DFT results

Mg3V2O8 (magnesium orthovanadate) (Cmce)
functional: r2SCAN+rVV10
energy of the self-trapped electron level below the conduction band edge: 1.70 eV
self-trapping energy E_ST for electrons: 0.77 eV
depth of the small electron polaron state localised on vanadium: 1.70 eV

CuAlTeS (I212121)
functional: HSE06
average volume per atom: 22.9 Å³ per atom